{"formula": "rhodium monosilicide", "sg": "Pnma", "case": "unsupported nanowire of diameter 1.06 nm with its axis along [010], made, 20 atoms per repeat, as Rh10Si10, 300 K, current along the wire", "xc": "RPBE on rescaled r²SCAN geometries", "remark": "not checked against measurements; partly reconstructed from the ideal cut", "ballistic conductance G_b with E_F shifted by -0.2 eV [G₀]": 5.61, "ballistic conductance G_b with E_F shifted by -0.1 eV [G₀]": 5.67, "ballistic conductance G_b with E_F shifted by +0.1 eV [G₀]": 5.70, "ballistic conductance G_b with E_F shifted by +0.2 eV [G₀]": 5.47}
{"formula": "elemental silver", "sg": "Fm3̄m", "case": "unsupported nanowire of diameter 1.51 nm with its axis along [110], made, 30 atoms per repeat, 300 K, current along the wire", "xc": "PBEsol + non-self-consistent spin-orbit coupling on rescaled r²SCAN geometries", "remark": "not checked against measurements", "ballistic conductance G_b with E_F shifted by -0.2 eV [G₀]": 20.3, "ballistic conductance G_b with E_F shifted by -0.1 eV [G₀]": 21.5, "ballistic conductance G_b with E_F shifted by +0.1 eV [G₀]": 19.7, "ballistic conductance G_b with E_F shifted by +0.2 eV [G₀]": 19.0}